Formula	System	Functional	Result
corundum (aluminum(III) oxide)	Y_Al-La_Al, charge +2, spin 1, about C1 symmetry	DD-PBE0 on HSE06 geometries	total net spin on aluminum atoms -0.03 electrons; total net spin on lanthanum atoms 0.04 electrons; total net spin on oxygen atoms 2.00 electrons; total net spin on yttrium atoms -0.01 electrons
AlN (aluminium nitride)	Cr_Al defect, charge 0, spin 3/2, about Cs symmetry	DD-PBE0 on HSE06 geometries	total net spin on aluminum atoms 0.09 electrons; total net spin on chromium atoms 2.79 electrons; total net spin on nitrogen atoms 0.11 electrons